Calculated properties

monoclinic Ti₆MoIn₅ [C2/m] by r2SCAN meta-GGA → titanium 3d occupation number per atom 2.9, occupied Ti 3d band center relative to the Fermi level -1.45 eV, molybdenum 4d occupation number per atom 5.4, occupied Mo 4d band center relative to the Fermi level -1.74 eV, indium 5s occupation number per atom 1.1, occupied In 5s band center relative to the Fermi level -6.31 eV
triclinic C₁₈H₁₂N₂O₄ [P1̄] by r2SCAN+rVV10 → nitrogen 2p occupation number per atom 3.4, occupied N 2p band center relative to the valence band maximum -3.04 eV
RbK3Cu2P2 [Pm] by r2SCAN+rVV10 → rubidium 4p occupation number per atom 6.0, occupied Rb 4p band center relative to the valence band maximum -12.16 eV, potassium 3p occupation number per atom 6.0, occupied K 3p band center relative to the valence band maximum -14.94 eV, copper 3d occupation number per atom 9.8, occupied Cu 3d band center relative to the valence band maximum -2.15 eV
tetragonal Y₃Cu₄As₄O₂ [I4/mmm] by r2SCAN meta-GGA → arsenic 4p occupation number per atom 4.0, occupied As 4p band center relative to the Fermi level -3.69 eV, oxygen 2p occupation number per atom 4.9, occupied O 2p band center relative to the Fermi level -4.22 eV
Sr5Fe4MoO15 [C2/m] by r2SCAN+U → iron 3d occupation number per atom 5.6, occupied Fe 3d band center relative to the valence band maximum -5.74 eV, molybdenum 4d occupation number per atom 3.3, occupied Mo 4d band center relative to the valence band maximum -5.22 eV, oxygen 2p occupation number per atom 5.1, occupied O 2p band center relative to the valence band maximum -2.73 eV
rhombohedral Sc₄Ir₂CuZn [R3̄m] by r2SCAN meta-GGA → zinc 3d occupation number per atom 9.9, occupied Zn 3d band center relative to the Fermi level -7.54 eV
orthorhombic Sr₃Fe₂O₅ [Immm] by r2SCAN+U → iron 3d occupation number per atom 6.1, occupied Fe 3d band center relative to the valence band maximum -3.96 eV, oxygen 2p occupation number per atom 5.3, occupied O 2p band center relative to the valence band maximum -2.70 eV
NH4Co(HCO2)Cl2 [C2/c] by r2SCAN+U+rVV10 → nitrogen 2p occupation number per atom 4.2, occupied N 2p band center relative to the valence band maximum -7.57 eV, hydrogen 1s occupation number per atom 0.5, occupied H 1s band center relative to the valence band maximum -7.37 eV, cobalt 3d occupation number per atom 7.2, occupied Co 3d band center relative to the valence band maximum -2.58 eV
cubic Sr₃Pd₆Ga₂ [Im3̄m] by r2SCAN meta-GGA → palladium 4d occupation number per atom 9.5, occupied Pd 4d band center relative to the Fermi level -2.92 eV, gallium 4s occupation number per atom 1.4, occupied Ga 4s band center relative to the Fermi level -6.61 eV, gallium 4p occupation number per atom 2.3, occupied Ga 4p band center relative to the Fermi level -3.01 eV
monoclinic KTl₂PuBr₆ [P2₁/c] by r2SCAN+U → potassium 3p occupation number per atom 6.0, occupied K 3p band center relative to the valence band maximum -12.76 eV, thallium 6s occupation number per atom 2.0, occupied Tl 6s band center relative to the valence band maximum -3.81 eV, thallium 6p occupation number per atom 0.7, plutonium 6d occupation number per atom 1.9
tetragonal Ti₉ZnAl₂ [P4/mmm] by r2SCAN meta-GGA → titanium 3d occupation number per atom 3.0, occupied Ti 3d band center relative to the Fermi level -1.23 eV, zinc 3d occupation number per atom 9.9, occupied Zn 3d band center relative to the Fermi level -7.01 eV, aluminum 3p occupation number per atom 2.7, occupied Al 3p band center relative to the Fermi level -2.46 eV
orthorhombic Zn₃CrN₄ [Pmn2₁] by r2SCAN meta-GGA → zinc 3d occupation number per atom 9.9, occupied Zn 3d band center relative to the valence band maximum -5.85 eV, chromium 3d occupation number per atom 4.2, occupied Cr 3d band center relative to the valence band maximum -3.68 eV, nitrogen 2p occupation number per atom 4.4, occupied N 2p band center relative to the valence band maximum -3.15 eV
K2PuCl5 [Pnma] by r2SCAN+U → potassium 3p occupation number per atom 6.0, occupied K 3p band center relative to the valence band maximum -12.52 eV, plutonium 6d occupation number per atom 1.8, plutonium 5f occupation number per atom 5.2, occupied Pu 5f band center relative to the valence band maximum -0.59 eV, chlorine 3p occupation number per atom 5.5
rhombohedral RaAl₂As₂O₇ [R32] by r2SCAN meta-GGA → aluminum 3p occupation number per atom 0.7, occupied Al 3p band center relative to the valence band maximum -3.48 eV, arsenic 4s occupation number per atom 1.3, occupied As 4s band center relative to the valence band maximum -6.46 eV, arsenic 4p occupation number per atom 1.7, occupied As 4p band center relative to the valence band maximum -3.45 eV
monoclinic C₁₂H₈CuN₂O₄ [Cc] by r2SCAN+rVV10 → nitrogen 2p occupation number per atom 3.6, occupied N 2p band center relative to the valence band maximum -5.31 eV, hydrogen 1s occupation number per atom 0.7, occupied H 1s band center relative to the valence band maximum -6.39 eV, copper 3d occupation number per atom 9.3, occupied Cu 3d band center relative to the valence band maximum -2.00 eV
hexagonal YZnSi [P6₃/mmc] by r2SCAN meta-GGA → yttrium 4d occupation number per atom 2.3, occupied Y 4d band center relative to the Fermi level -2.34 eV, zinc 3d occupation number per atom 9.9, occupied Zn 3d band center relative to the Fermi level -7.82 eV, silicon 3p occupation number per atom 3.6, occupied Si 3p band center relative to the Fermi level -2.82 eV
hexagonal Sc₃NiAl₃Ge₂ [P6̄2m] by r2SCAN meta-GGA → scandium 3d occupation number per atom 1.9, occupied Sc 3d band center relative to the Fermi level -2.32 eV, nickel 3d occupation number per atom 8.9, occupied Ni 3d band center relative to the Fermi level -2.62 eV, aluminum 3p occupation number per atom 2.4, occupied Al 3p band center relative to the Fermi level -3.92 eV
La2(C4O4)(SO4)2·4H2O [P21/c] by r2SCAN+rVV10 → carbon 2p occupation number per atom 2.2, occupied C 2p band center relative to the valence band maximum -6.11 eV, sulfur 3p occupation number per atom 1.2, occupied S 3p band center relative to the valence band maximum -7.19 eV, oxygen 2p occupation number per atom 4.8, occupied O 2p band center relative to the valence band maximum -4.18 eV
tetragonal LaAu₆Al [P4/mmm] by r2SCAN meta-GGA → aluminum 3p occupation number per atom 2.4, occupied Al 3p band center relative to the Fermi level -4.27 eV
cubic Ni₂PdTe₄ [Fd3̄m] by r2SCAN meta-GGA → tellurium 5p occupation number per atom 4.2, occupied Te 5p band center relative to the Fermi level -3.85 eV
monoclinic MnPd₂Te₃ [C2/m] by r2SCAN meta-GGA → manganese 3d occupation number per atom 5.5, occupied Mn 3d band center relative to the Fermi level -3.31 eV, palladium 4d occupation number per atom 9.3, occupied Pd 4d band center relative to the Fermi level -3.15 eV, tellurium 5s occupation number per atom 1.8, occupied Te 5s band center relative to the Fermi level -11.67 eV
Pt2SbSe3 [P-3m1] by r2SCAN meta-GGA → platinum 5d occupation number per atom 8.7, occupied Pt 5d band center relative to the Fermi level -4.04 eV, antimony 5s occupation number per atom 1.8, occupied Sb 5s band center relative to the Fermi level -9.17 eV, antimony 5p occupation number per atom 3.1, occupied Sb 5p band center relative to the Fermi level -3.18 eV
tetragonal Sr₂MgIr₃Sb₄ [P4̄m2] by r2SCAN meta-GGA → iridium 5d occupation number per atom 8.4, occupied Ir 5d band center relative to the Fermi level -2.55 eV, antimony 5s occupation number per atom 1.6, occupied Sb 5s band center relative to the Fermi level -10.09 eV, antimony 5p occupation number per atom 3.8, occupied Sb 5p band center relative to the Fermi level -3.68 eV
NbTeS4 [P-1] by r2SCAN+rVV10 → niobium 4d occupation number per atom 4.0, tellurium 5s occupation number per atom 1.9, occupied Te 5s band center relative to the valence band maximum -11.42 eV, tellurium 5p occupation number per atom 3.6, occupied Te 5p band center relative to the valence band maximum -3.43 eV, sulfur 3p occupation number per atom 4.3
Sc2TlP [R-3m] by r2SCAN meta-GGA → phosphorus 3p occupation number per atom 4.0, occupied P 3p band center relative to the Fermi level -3.30 eV
orthorhombic Ru₄GaAl₃ [Pmmm] by r2SCAN meta-GGA → aluminum 3p occupation number per atom 2.0, occupied Al 3p band center relative to the Fermi level -3.74 eV
orthorhombic Na₂Ba₄Tc₂O₁₁ [Amm2] by r2SCAN meta-GGA → barium 5p occupation number per atom 5.9, occupied Ba 5p band center relative to the valence band maximum -12.36 eV, technetium 4d occupation number per atom 4.3, occupied Tc 4d band center relative to the valence band maximum -5.78 eV, oxygen 2p occupation number per atom 5.0, occupied O 2p band center relative to the valence band maximum -3.61 eV
tetragonal Fe₂NiIr₅ [I4/mmm] by r2SCAN meta-GGA → iron 3d occupation number per atom 6.5, occupied Fe 3d band center relative to the Fermi level -3.57 eV, nickel 3d occupation number per atom 8.8, occupied Ni 3d band center relative to the Fermi level -2.01 eV, iridium 5d occupation number per atom 8.0, occupied Ir 5d band center relative to the Fermi level -3.49 eV
triclinic C₁₄H₆Br₂O₂ [P1̄] by r2SCAN+rVV10 → carbon 2p occupation number per atom 2.6, occupied C 2p band center relative to the valence band maximum -5.02 eV, hydrogen 1s occupation number per atom 0.7, occupied H 1s band center relative to the valence band maximum -5.87 eV, oxygen 2p occupation number per atom 4.5, occupied O 2p band center relative to the valence band maximum -3.66 eV
monoclinic Pd₂Pt₄Ag [C2/m] by r2SCAN meta-GGA → palladium 4d occupation number per atom 9.3, occupied Pd 4d band center relative to the Fermi level -2.54 eV, platinum 5d occupation number per atom 9.0, occupied Pt 5d band center relative to the Fermi level -3.09 eV, silver 4d occupation number per atom 9.8, occupied Ag 4d band center relative to the Fermi level -4.31 eV
La2In3Ge2 [C2/m] by r2SCAN meta-GGA → indium 5p occupation number per atom 1.8, occupied In 5p band center relative to the Fermi level -2.89 eV, germanium 4s occupation number per atom 1.3, occupied Ge 4s band center relative to the Fermi level -8.49 eV, germanium 4p occupation number per atom 2.7, occupied Ge 4p band center relative to the Fermi level -2.75 eV
hexagonal HfAlB₄ [P6/mmm] by r2SCAN meta-GGA → hafnium 5d occupation number per atom 3.0, occupied Hf 5d band center relative to the Fermi level -3.72 eV, aluminum 3p occupation number per atom 1.4, occupied Al 3p band center relative to the Fermi level -8.20 eV, boron 2p occupation number per atom 2.7, occupied B 2p band center relative to the Fermi level -5.27 eV